Calculations on Cu2HgGeSeTe3 (space group Cm) with rSCAN (remark: doubtful: it includes the strain energy of another functional's geometry) yield a formation energy of -0.2 eV/atom.